Calculated properties

According to the RPA on formation and cohesion (on r2SCAN's orbitals), Al5As3S3 (space group Pmm2) (remark: from grey As) has an ACFDT-RPA formation energy of -0.94 eV per atom.